compound  system  functional  remark  result
anatase-phase TiO₂ with 1 Sc substituted for Ti and 1 H inserted interstitially in a cell of 8 formula units  most stable configuration found, cell and ions fully relaxed, Cm symmetry  DD-PBE0 on r2SCAN+rVV10 geometries  not checked against measurements  calculated band gap 3.6 eV
regular Si-O bond near the interface of Al2O3 on Si(001)  0.0 Å into the Si from interface 1, the upper (001) face of Si against Al2O3, total charge 0, reaction: Si-O + H2 → Si-H + H-O  r2SCAN  one path at one site in one model; only H's modes are counted; not checked against measurements  zero-point correction to the forward barrier (with hydrogen) 0.045 eV; zero-point correction to the forward barrier (with deuterium) 0.032 eV; zero-point correction to the reverse barrier (with hydrogen) -0.100 eV; zero-point correction to the reverse barrier (with deuterium) -0.071 eV; zero-point correction to the reaction energy (with hydrogen) 0.146 eV; zero-point correction to the reaction energy (with deuterium) 0.103 eV
the N-terminated rock-salt TaN(111) / fcc Ir(111) junction  listed from the bottom up, matched at 3:4 surface cells, strained by up to 0.5%, each crystal's close-packed rows turned from the last one's by 30°  PBEsol with spin–orbit coupling + Landauer transport  the same calculation in r2SCAN missed its lab check on sharp joins of pure metals; an idealized interface  specific resistance 1.75 fΩ m²; mean electron reflection probability (incident from the lower TaN) 72.9 %; mean electron reflection probability (incident from the upper Ir) 76.7 %; Landauer conductance per area 0.4275 ×10¹⁵ S/m²
bare m-HfO₂(-111) surface  one impact of a neutral 25 eV Ar atom, θ = 0° from the surface normal, impact parameter b = 0.80 Å (O, depth 1.2 Å) and 1.59 Å (Hf, depth 1.2 Å), T_slab = 0 K, depth = 0 at the topmost host atom, negative above  r2SCAN molecular dynamics  one trajectory, not a mean  depth of the projectile (at 1.2 fs) -2.92 Å; depth of the projectile (at 7.1 fs) -2.27 Å; depth of the projectile (at 13 fs) -1.62 Å; depth of the projectile (at 19 fs) -0.97 Å; depth of the projectile (at 25.3 fs) -0.33 Å; depth of the projectile (at 33.5 fs) 0.24 Å
gas-phase dissociation GeH3(SMe) → GeH2(SMe) + H  -  r2SCAN-D4//ωB97X-D3(BJ)  not checked against measurements  bond dissociation energy at 0 K 3.27 eV
product complex of the gas-phase reaction SiCl(CH3)3 + Si(OH)3(Si(OH)3) → Si(CH3)3(Si(OH)3) + SiCl(OH)3  singlet; second reactant: a molecular model of an oxygen vacancy, which is an Si-Si bond; surface modeled: silica  ωB97X-D3(BJ)  -  entropy at 298 K and 1 bar relative to the separated reactants -170.2 J/(mol K); total Hirshfeld charge on the first reactant's atoms -0.11 e
gas-phase abstraction Al(CH3CH(CH3)O)(CH3)2 + CH3 → Al(CH3CH(CH2)O)(CH3)2 + CH4  -  ωB97M-V//ωB97X-D3(BJ)  this method missed its lab check on activation energies  activation enthalpy at 298 K (from separated reactants, doublet path) 50.6 kJ/mol
pair of neutral He and Co atoms in vacuum  most stable electronic state found, E = 0 for the dissociated atoms  scalar-relativistic PBE0  not checked against measurements  interaction energy (0.05 Å apart) 10722.3 eV; interaction energy (0.07 Å apart) 6759.8 eV; interaction energy (0.1 Å apart) 3984.6 eV; interaction energy (0.125 Å apart) 2801.7 eV; interaction energy (0.15 Å apart) 2067.3 eV; interaction energy (0.2 Å apart) 1218.0 eV